DFT results

[PBEsol ΔSCF on r²SCAN geometries] amorphous HfO2 film with TaN(001) top and bottom electrodes and 4.8 × 10¹⁴ cm⁻² of extra oxygen, N atom (bonded to 4 Ta at 2.02 to 2.15 Å; 2.7 Å from the defect's centre; 0.4 Å into the electrode from the electrode's outer plane) at interstitial N (1.6 Å into the amorphous HfO2 from the electrode's outer plane) in a stack (remark: atoms' shifts narrowly missed their lab check; one small model of the interface; the stack has a lower, rebuilt form; includes a wider rearrangement of the stack): N 1s core-level shift (CLS) referenced to the same atom in the defect-free cell = -1.03 eV, initial-state N 1s binding energy shift relative to the same atom in the defect-free structure = -1.24 eV, ΔE_B^final(N 1s), screening term only, vs. the same atom without the defect = 0.21 eV
[DFT-HSE06] isolated Mo adatom on an unsupported MoSi2N4 monolayer (remark: such sites, shapes and spins missed their lab check): total spin moment, charge state +1 = 5 μ_B, total spin moment, charge state 0 = 6 μ_B
[r²SCAN on HSE06 geometries] o-hafnium dioxide in #29, O_i-O_i complex, charge +1, spin 1/2, about C1 symmetry, nucleus: O with 1 O at 1.32 Å and 3 Hf at 2.15 to 2.80 Å, part of the defect, 1.32 Å from the atom with the most spin (remark: this charge is never the stable one; the electron may be partly the host's own): ¹⁷O NQCC = -15.2 MHz, spin density integrated over the atom's Voronoi cell = 0.269 electrons
[DFT-r2SCAN] ordered Hf0.5Zr0.5O2 in #7, Sr_Hf-Sr_Hf complex, polar orthorhombic phase, Hf and Zr in alternate (001) planes, charge -2: net atomic charge from Bader analysis for one O atom 1.5 Å from the center of the defect = -0.72 e, net atomic charge from Bader analysis for one O atom 2.0 Å from the center of the defect = -1.32 e, net atomic charge from Bader analysis for one O atom 2.3 Å from the center of the defect = -1.32 e, net atomic charge from Bader analysis for one O atom 2.7 Å from the center of the defect = -0.78 e, net atomic charge from Bader analysis for one O atom 2.8 Å from the center of the defect = -1.33 e, net atomic charge from Bader analysis for one O atom 2.9 Å from the center of the defect = -1.34 e
[rev-vdW-DF2] single S-for-Ni substitution 3.3 Å under the mixed Ni–Si termination of NiSi(010), axes b < a < c (remark: this method missed its lab check on pure metals): substitutional defect formation energy E_f (μ_S from gas-phase H2S minus H2, μ_Ni from the ferromagnetic elemental solid) = 2.85 eV, seg. energy (ref. like site at depth 5.0 Å, negative favors this site) = -0.23 eV
[RPBE on r²SCAN geometries] GaN(0001), with H on three in four of the top Ga atoms, recoil ejection of H from the surface, kick along the outward normal to the H atom, which has 1 H-Ga bond to the surface and is outermost, 1.05 nm² cell at 0 K (remark: not checked against measurements): E_removal (neutral H to infinite separation, unrelaxed) = 3.31 eV
[r²SCAN-D4/SMD//B3LYP-D4] Ti-O bond breaking by H2O, with assistance from NH3, in the water-solvated Ti(OH)3-OTi(OH)3 cluster model of TiO2, 3 further explicit waters, etchant at 1 mol/L, hydrolysis (remark: this method missed its lab check; B3LYP-D4 and ωB97M-V disagree, so the saddle may be misplaced; the metal has fewer neighbors than in many solids, so may react far more easily than its film; the metal may hold too few waters; ωB97M-V's barriers on metals are below measured ones; forms with a further bridge, which can be much lower, were left out): free energy of activation ΔG_act (25 °C, max. rise from reactants or any prior minimum) = 33.9 kJ/mol, log10 of the pseudo-first-order Eyring rate constant per bond in s⁻¹ at 25 °C and 1 mol/L etchant = 6.8
[BEEF-vdW on rescaled rev-vdW-DF2 geometries] Sb_Ta in ε-TaN(10-11) (N termination, site depth 0.9 Å), Sb relaxes off the site (remark: the same calculation in rev-vdW-DF2 missed its lab check on pure metals; metastable, as a structure with a displaced host atom lies lower): substitutional incorporation energy (Sb source: gaseous SbH3 minus 3/2 H2, Ta sink: crystalline Ta) = 0.88 eV, seg. energy (ref. like site at depth 3.3 Å, negative favors this site) = -2.52 eV